Calculated properties

- B2 ReAl: LDA electronic density of states near the Fermi level (within about 0.2 eV) 0.997 states/eV per atom, average Fermi velocity 5.866 10⁵ m/s
- LiIn2AsS2 (I-4m2): LDA average electron effective mass 0.10 m₀
- Sr3PbTi2O9 (P-3m1), on the lattice of Sr3PbSn2O9: PBEsol calculated minimum direct band gap 1.960 eV
- HgZnSe2 (Cm), uniaxial [11-20] strain of -1.5%: HSE06 distance from selenium to the furthest atom in its first coordination sphere 2.644 Å, mean transverse normal strain 0.476 %